Computed values

Task: estimate the DFT (PBE) result for ordered Ga0.6Al0.4Sb(11-20) (space group R3m, rhombohedral) (thickness t = 4.4 Å).
Answer: conduction band minimum below the vacuum level 3.8 eV

Task: estimate the rev-vdW-DF2 result for SnGeSb2Se2Te3(010) (space group Cm, monoclinic) (thickness t = 5.9 Å).
Answer: conduction band minimum below the vacuum level 3.8 eV

Task: estimate the DFT (PBEsol) result for the (11-20) surface of Pb2SSe (space group R-3m) (8.5 Å film).
Answer: conduction band minimum below the vacuum level 3.5 eV

Q: What does RPBE+D3 give for the (10-10) surface of 4H-SiC (space group P63mc) (10.7 Å film, hydrogen-capped)?
A: The conduction band minimum below the vacuum level is 2.4 eV.

Q: What does DFT (PBEsol) give for a 2D sheet of Sn2GeS2Se4 (remark: doubtful)?
A: The conduction band minimum below the vacuum level is 5.4 eV.

Q: What does HSE06 hybrid DFT give for a 2D sheet of Sb2Se2Te (space group R3m, rhombohedral) (1-layer) (remark: doubtful)?
A: The conduction band minimum below the vacuum level is 4.7 eV.

Task: estimate the PBE0@PBE result for B1 magnesium oxide(110) (thickness t = 15.0 Å).
Answer: conduction band minimum below the vacuum level 2.0 eV
In the lab, MgO (rocksalt, Fm-3m) shows an electron affinity of 0.85 eV (300 K).

Q: What does HSE06+D3(BJ) give for Al3PAsSb(11-20) (space group P3m1, trigonal) (thickness t = 8.2 Å)?
A: The conduction band minimum below the vacuum level is 4.0 eV.

Task: estimate the r2SCAN meta-GGA result for WTaO4(100) (space group P-42_1m, tetragonal) (thickness t = 9.9 Å).
Answer: conduction band minimum below the vacuum level 5.0 eV

Q: What does DFT-LDA give for titanium dioxide-II(100) (thickness t = 9.2 Å)?
A: The conduction band minimum below the vacuum level is 5.6 eV.
Experimentally, TiO2 (rutile, P42/mnm) has an electron affinity of 4 eV.

Q: What does DFT (PBEsol) give for the (110) surface of ScAlN2 (space group P4/mmm) (4.3 Å film)?
A: The conduction band minimum below the vacuum level is 2.6 eV.

Q: What does DFT (PBEsol) give for a thin (110)-oriented layer of gallium arsenide (GaAs) (≈10 Å thick, As → Sb substitution at the outermost As sites)?
A: The conduction band minimum below the vacuum level is 4.2 eV.

Task: estimate the r2SCAN meta-GGA result for ordered InAs0.8Sb0.2(100) (space group I-4m2, tetragonal) (thickness t = 8.8 Å).
Answer: conduction band minimum below the vacuum level 3.9 eV

Task: estimate the r2SCAN meta-GGA result for a 2D sheet of chromium sulfide bromide (CrSBr) (space group Pmmn, orthorhombic) (layer count 2).
Answer: conduction band minimum below the vacuum level 5.5 eV

Task: estimate the revPBE+D3(BJ) result for alpha-alane(11-20) (thickness t = 6.7 Å).
Answer: conduction band minimum below the vacuum level 4.3 eV

Q: What does r2SCAN+D3(BJ) give for a 2D sheet of yttrium chloride (YCl3) (space group C2/m, monoclinic) (1-layer)?
A: The conduction band minimum below the vacuum level is 3.2 eV.